- amorphous InGaZnO4 cooled from the melt at 3 K/ps, O atom (bonded to 2 Ga and 1 Zn; 3.12 Å from the defect) at an O vacancy (charge 0; the missing O was bonded to 3 In and 1 Zn; nearest metals Zn at 1.7 Å, In at 1.8 Å, In at 2.6 Å, In at 3.1 Å and In at 3.3 Å): LAK on r²SCAN geometries (remark: such values missed their lab check; a learned potential made the glass) nuclear quadrupole coupling constant C_Q of ¹⁷O 2.71 MHz